Simulation summary

Within DFT (r2SCAN), monoclinic Ni₃Sn₄ [#12] (Ni3Sn4-type structure, axes b < c < a, β = 105°, in shear on (100) along [010], other stresses relaxed) (remark: not checked against measurements) is found to have an engineering shear strain at peak shear stress of 24.5 %. an isolated Mn adatom at the B-type step (triangular microfacet) on Pt(111) was studied in transition-state theory on PBEsol (remark: the same calculation in r2SCAN+rVV10 missed its lab check on barriers; the prefactor is assumed, and may be tenfold off), where its Γex per path for step descent at 25 °C equals 290 s⁻¹, its Γex per path for step descent at 100 °C equals 29000 s⁻¹, its Γex per path for step descent at 250 °C equals 5.5e+06 s⁻¹ and its Γex per path for step descent at 400 °C equals 1e+08 s⁻¹. Pmc21 MgZnO₂ doped with 2.6×10^21 cm^-3 Mo on Zn sites (12.5% substitution) (ordered alloy host, neutral periodic dopants, undoped r2SCAN lattice kept, Wyckoff site symmetry m, no SOC) was studied in LAK on r2SCAN geometries (remark: not checked against measurements; the host is distorted throughout the cell; another form is close in energy, and other methods may prefer it; the valence band edge is ill-defined), where its theoretical mean in-gap impurity-band position ⟨EIB⟩ − E_VBM (minority spin) equals 1.79 eV, its theoretical minimum energy E_min of the impurity-derived minority-spin gap states (vs. VBM) equals 1.29 eV, its theoretical height of the minority-spin in-gap dopant band top above the VB edge equals 1.97 eV, its occupied fraction of the minority-spin impurity band in the gap equals 100 %, its fraction of the minority-spin in-gap impurity band localized on Mo equals 3 % and its percentage of the dopant-induced minority-spin band in the gap residing on the atoms next to molybdenum equals 2 %. The reaction Si-O + CH3OH → Si-OCH3 + H-O of one molecule with one Si-O bond in a-SiOC (9 at.% C, H-free, Si₄₂C₁₀O₆₄ supercell) (precursor state, intact molecule beside a representative 1.63 Å bond in a 134° Si–O–Si bridge, target Si bound to 4 O, departing O to 2 Si) was studied in r2SCAN+rVV10 (remark: the glass is a bond-switching model), where its distance between the attacked Si and the leaving O equals 1.63 angstrom, its Si···O separation of the attacked centre and the guest molecule's O equals 6.52 angstrom, its separation between the incoming molecule's O and the transferred H equals 0.97 angstrom and its interatomic distance between the departing O and the migrating H equals 6.77 angstrom. Within HSE06 on r2SCAN geometries, a Zn atom (neighbours O at 1.89, 1.92 and 1.97 Å; nearest metal Zn at 2.82 Å; 2.06 Å from the defect) at an O vacancy (charge +2; the missing O was bonded to 4 Zn; nearest metals Zn at 2.1 Å, Zn at 2.4 Å, Zn at 2.6 Å, Zn at 3.0 Å and Ga at 3.2 Å) in amorphous oxide of Ga and Zn in the atomic ratio 1:5 (remark: such values missed their lab check; a learned potential made the glass; includes a lasting rearrangement of the glass) is found to have a zinc-67 quadrupolar coupling C_Q of 51.3 MHz and a ηQ of 0.22. the aqueous [WO(C₆H₄O₂)(C₆H₅O₂)₂] complex (distorted octahedral, singlet, ligand bound by 4 phenolic O and 1 phenolic OH, protonated at coordinated phenolic O and phenolic O; ligand, in any protonation state: catecholate) was studied in ωB97M-V/SMD//B3LYP-D4 with no outer waters, where its IAO partial charge of W equals 2.10 e, its mean intrinsic atomic orbital (IAO) charge per C₆H₅O₂ ligand equals -0.31 e, its sum of IAO partial charges over the atoms of the C₆H₄O₂ ligand equals -0.88 e, its net charge on the oxo O atom from IAO population analysis equals -0.60 e and its most positive H atomic charge (IAO) equals 0.449 e. Within DFT (r2SCAN), Si (Fd-3m) with In on 0.781% of the Si sites (3.9×10²⁰ cm⁻³) (periodic array of neutral dopants, at the undoped r2SCAN lattice, site symmetry -43m) (remark: not checked against measurements) is found to have a mean In nearest-neighbour bond length of 2.518 angstrom, an In displacement from the substitutional site of 0.00 angstrom and a mean radius R1 of the replaced atom's first coordination shell in the dopant-free host of 2.357 angstrom. A freestanding [100]-oriented nanowire, 0.44 nm in diameter, of cubic HfN [#225] (longitudinal transport at 300 K, one 6-atom Hf₃N₃ unit per period) was studied in PBEsol on rescaled r2SCAN geometries (remark: not checked against measurements; run without spin, though it may be magnetic), where its Sharvin conductance equals 1.37 G₀, its G_ballistic/A equals 0.702 ×10¹⁵ S/m², its conductance per unit cross section relative to bulk in the ballistic limit equals 0.651 and its conductivity ratio σ/σ_bulk assuming equal, constant relaxation times equals 0.326. Within r2SCAN on HSE06 geometries, a W dopant on a Hf site adjacent to a Sn dopant on a Hf site in monoclinic HfO₂ (charge -1, spin 1/2, about C1 symmetry, nucleus: O with 2 Hf at 2.01 to 2.10 Å and 1 Sn at 2.06 Å, 4.61 Å from the atom with the most spin) (remark: this charge is never the stable one; may be spin-contaminated) is found to have a ¹⁷O nuclear quadrupole coupling e²Qq/h of -1.81 MHz and an integrated spin magnetization in the atom's Voronoi volume of -0.047 electrons. The N interstitial in hexagonal WC [#187] (ground-state configuration, N kicks out C and occupies its site, 1 C neighbours, host C off lattice sites, N supplied by NH₃ with H₂ evolved) was studied in DFT (r2SCAN) (remark: not checked against measurements), where its E_sol (no ZPE) equals 4.86 eV and its E_sol (with ZPE) equals 4.51 eV. rock-salt CaO with 1 Mg for Ca in 16 formula units (stress-free, space group Im-3m) was studied in DFT-LDA (remark: not checked against measurements), where its theoretical bandgap energy equals 3.52 eV. interstitial hydrogen in amorphous indium aluminum zinc oxide (In:Al:Zn = 3:1:2) (N = 154 atoms, sample 2) was studied in r2SCAN + transition-state theory (remark: a learned potential made the glass; the activation energy is too high, to judge by measurements on In-Ga-Zn oxides), where its log10 D (cm²/s) at 100 °C, q = +1 equals -18.6, its log10 D (cm²/s) at 200 °C, q = +1 equals -15.0, its log10 D (cm²/s) at 300 °C, q = +1 equals -12.6 and its log10 D (cm²/s) at 400 °C, q = +1 equals -11.0. The etch step (*Ge)2GeH2 → the surface without it + GeH2(g) (GeH2 leaving; once the site has reacted with 1 H2) on Si0.5Ge0.5(100)-(2×1), with one H on each dimer atom (1.22 nm² cell) was studied in HSE06-D3(BJ)//r2SCAN+rVV10 with a ωB97M-V cluster correction (remark: r2SCAN+rVV10 missed its lab check on barriers; no saddle was found; one random arrangement of the alloy), where its Ea equals 4.15 eV. Within DD-PBE0 on HSE06 geometries, Fe on Ga's site next to Li on Ga's site in beta-Ga2O3 [C2/m] (charge 0, spin 5/2, on the Ga site with 4 O at a mean 1.84 Å and the Ga site with 6 O at a mean 2.00 Å, about C1 symmetry, nucleus: Fe with 6 O at 1.73 to 2.11 Å, part of the defect and with the most spin) (remark: transition-metal guests' couplings missed their lab check; the orbital term is left out, and may be large) is found to have an isotropic ⁵⁷Fe hyperfine coupling constant A_iso of -15.1 MHz and an anisotropic ⁵⁷Fe hyperfine coupling constant b (A∥ = a + 2b) of -3.33 MHz. SiH₄* + F* → SiH₃* + HF* on Ir(211) predosed to 12.8 F per nm² (1.09 nm² surface supercell) was studied in r2SCAN+rVV10//rev-vdW-DF2 (remark: the same calculation in rev-vdW-DF2 missed its lab check on clean surfaces' barriers; the layer rearranges into a higher form than its reference, and a lower one may exist; an adsorbed state may be short-lived; a pose with a barely broken bond is lower; the products may have a lower form, or attract), where its Ea,rev (from separately adsorbed products) equals 1.74 eV. Within ωB97M-V/SMD//B3LYP-D4 with no outer waters and a literature proton hydration energy, the aqueous-phase deprotonation [Hf(HPO₄)(H₂O)₆]²⁺ → [Hf(HPO₄)(OH)(H₂O)₄]⁺ + H⁺ + H₂O (ligand, in any protonation state: phosphate) (remark: this method missed its lab check; the method's mean absolute error on like measurements is 4.1 log units) is found to have an acidity constant pK_a at 25 °C of -5.2 and a standard free energy of reaction (ΔG°_r, 25 °C) of -29.8 kJ/mol. Within ωB97M-V//ωB97X-D3(BJ), the gas-phase formation of WO₂(SiCl₃)Cl and SiCl₄ from WO₂Cl₂ and Si₂Cl₆ by silylation (remark: not checked against measurements) is found to have an activation enthalpy at 298 K relative to the separated reactants on the singlet surface of 229.4 kJ/mol. An As dopant on a Si site in β-Si₃N₄ [#176] (charge state -3, off-site As (interstitial–vacancy-like), free-carrier scattering neglected, defect concentration 1×10²⁰ cm⁻³) was studied in PBEsol (partly with r2SCAN force constants) + T-matrix and Boltzmann transport (remark: the same calculation in r2SCAN missed its lab check on dopants that give free carriers; the defect's scattering is probably a little low; this method makes the pure crystal's conductivity far too high), where its average phonon-defect scattering rate at 2 THz equals 5.3 ns⁻¹, its average phonon-defect scattering rate at 3 THz equals 140 ns⁻¹, its average phonon-defect scattering rate at 4 THz equals 130 ns⁻¹, its average phonon-defect scattering rate at 6 THz equals 220 ns⁻¹, its average phonon-defect scattering rate at 8 THz equals 240 ns⁻¹ and its average phonon-defect scattering rate at 12 THz equals 200 ns⁻¹. Within rev-vdW-DF2, CH3 adsorbed on Mo(321) precovered with 1.2 PhEt per nm² (1.67 nm² cell, PhEt: ethylbenzene) (remark: this method missed its lab check on clean surfaces) is found to have a surface binding energy of the adsorbate, Eb (negative if bound) of -2.80 eV. Within r2SCAN on r2SCAN+rVV10 geometries, a surface O atom (bonded to Si, and to V of the adsorbate; 0.1 Å above the adsorbate-free surface's top heavy atom) beside the adsorbed product of the step O-VOCl2* + H2O → O-VCl2(OH)2* (earlier: VOCl3 binds at O-H and loses Cl as HCl) on OH-terminated α-cristobalite SiO₂(101) bearing 4.9 single Si–OH groups per square nanometer (surface concentration Γ = 0.61 nm⁻²) (remark: the product may have lower forms) is found to have a net Bader charge of the oxygen atom in the ground state of -1.25 e and a Bader charge of O with the core hole (hole charge included) of -0.79 e. Li on C's site in C [Fd-3m] (neutral, 3 unpaired electrons) was studied in r2SCAN + T-matrix (remark: not checked against measurements; leaves out scattering by the defect's spin or reorientation; rough, as an atom is too loosely held to be harmonic), where its lowest resonance frequency of phonon scattering from scattering phase shifts, sharp and broad resonances alike equals 3.0 THz. The reaction Ca-O + HF → Ca-F + H-O of one molecule with one Ca-O bond in glassy CaMgSi₂O₆ (at one 2.36 Å bond picked as typical, with the attacked Ca bonded to 6 O, and the leaving O to 1 Si, 1 Mg and 1 Ca at angles of 104° and 129° to the bond, at the transition state) was studied in r2SCAN+rVV10 (remark: a learned potential made the glass; other bonds change too; the attacked bond doesn't fully break), where its distance between the attacked Ca and the leaving O equals 2.60 angstrom, its Ca···F separation of the attacked centre and the guest molecule's F equals 2.23 angstrom, its separation between the incoming molecule's F and the transferred H equals 1.89 angstrom and its interatomic distance between the departing O and the migrating H equals 1.00 angstrom. Within DFT (r2SCAN), a C dopant on an O site in hexagonal La₂O₃ (M_tot = 1 μ_B at q = +3, M_tot = 2 μ_B at q = +2, metastable state at q = +3) (remark: one charge is never the lowest (negative U); such values missed their lab check) is found to have a FWHM at 0 K of the luminescence from electron capture by a centre of charge +3 of 0.47 eV. An O atom (neighbours Ga at 1.85 Å (which has 5 O), Zn at 1.93 Å (4 O), Ga at 1.96 Å (5 O)) in amorphous 1:3:6 indium-gallium-zinc oxide (melt-quench model no. 5, without defects, 1 eV smearing, energy calibration from the experimental ZnO peak position) was studied in LAK with a full core hole on r2SCAN geometries (remark: not checked against measurements; a learned potential made the glass), where its oxygen K-edge photoabsorption cross section at peak 1 of 4 equals 0.78 Mb, its absolute height of the 2nd of 4 peaks in the oxygen K-edge absorption spectrum equals 0.81 Mb, its σ_peak (O K-edge XAS, peak 3 of 4) equals 0.82 Mb and its peak absorption cross section σ_peak at the oxygen K edge (4th peak out of 4) equals 0.36 Mb. Within HSE06 at r2SCAN's lattice, Al on Zn's site in wurtzite ZnO [P63mc] (charge +1, C3v symmetry) is found to have a ⟨d(Al–O)⟩ over 4 O neighbors of the defect Al of 1.789 angstrom. Within ωB97X-D3(BJ), gaseous MnEt(CO)5⁻ (doublet, anion of: pentacarbonyl(ethyl)manganese) is found to have a zero-point vibrational energy (ZPVE) of 2.903 eV. A Ga atom (bonded to 4 O; 2.27 Å from the defect) at an O vacancy with one H 2.5 Å away (charge -1; as H on metal; the missing O was bonded to 2 Ga and 2 Zn; the metals nearest to the vacant site are Zn at 1.6 Å, Ga at 2.1 Å, Ga at 2.2 Å, Zn at 2.4 Å and Ga at 3.6 Å) in amorphous oxide of Ga and Zn in the atomic ratio 2:1 was studied in DFT (r2SCAN) (remark: not checked against measurements; a learned potential made the glass; metals trap two of the electrons; without the cell's charged background, about 0.2 eV higher per unit of positive charge; with the core hole its sign may differ), where its initial-state gallium 1s core-electron binding energy minus its mean value in the film without defects equals -0.22 eV and its initial-state gallium 1s core-electron binding energy minus that of the same atom without the defect equals -0.04 eV. Within DD-r2SCAN, N on O's site in monoclinic ZrO2 [P21/c] (on the O site with 3 Zr neighbours at a mean 2.09 Å, net spin 1 μB at charge +4 and 0 μB at charge +3, in a metastable form at charge +4) (remark: it has rearranged away from the named sites; one charge is never the lowest (negative U); the spin is unsure; the host also self-traps holes; such values missed their lab check) is found to have a vertical emission energy for radiative hole capture at charge state +3 of 0.44 eV and a vertical photoionization energy for hole emission from charge state +4 of 3.17 eV. Within PBE0-D3(BJ)/SMD//B3LYP-D4, the aqueous Ga–N oxidation reaction between Br₂ and the GaCl₂(H₂O)–NH₂ molecular cluster model of GaN (3 additional explicit water molecules, 1 M etchant, stepwise oxidation) (remark: this method missed its lab check; includes the metal's uptake of water; the metal may hold too few waters) is found to have a ΔG(separated reactants → reactant complex) at 25 °C of 23.2 kJ/mol, a ΔG_INT1 vs. separate reactants (bond unbroken, no new ligand other than H2O on the metal, 25 °C) of 24.3 kJ/mol, a ΔG_INT2 vs. infinitely separated reactants, intact bond and no new non-aqua ligand at the metal after oxidant scission, 25 °C of 34.3 kJ/mol, a free-energy change at 25 °C on going from the isolated reactants to the third transition state (formation of the Ga-Br bond) of 54.3 kJ/mol, a Gibbs energy of the third intermediate relative to the separated reactants (with the bond whole and a new group other than water on the metal after the oxidant has split, 25 °C) of 20.0 kJ/mol and a ΔG of the product complex vs. separated reactants (25 °C) of 16.3 kJ/mol. Within RPBE//rev-vdW-DF2, the reaction Si2H6* → 2 SiH3* on Si-terminated IrSi(011) (axes b < a < c) precovered with 5.1 F per nm² (1.57 nm² surface supercell) (remark: any barrier to entering the layer is left out; only an estimate, as no saddle converged; further bonds break past the saddle) is found to have a saddle-point energy with respect to the gaseous reactant of 0.77 eV. Within RPBE at r2SCAN's lattice, Ge on Al's site next to O on N's site in wurtzite AlN [P63mc] (charge 0, Cs symmetry, atom: the defect's O, with 3 Al as neighbours) is found to have an ωE (stiffest axis, all other atoms clamped) of 621 cm^-1. the reaction NH2* → NH* + H* on Al/Cu-terminated η2-CuAl(001) (axes b < c < a) was studied in harmonic transition-state theory on rev-vdW-DF2 (remark: this method missed its lab check on barriers), where its log₁₀ of the forward rate constant kf (s⁻¹) at 200 °C equals -0.8, its log₁₀ of the forward rate constant kf (s⁻¹) at 300 °C equals 1.7, its log₁₀ of the forward rate constant kf (s⁻¹) at 400 °C equals 3.4 and its log10 of the reverse rate constant in s⁻¹ at 300 °C, per site at unit coverages equals 6.1.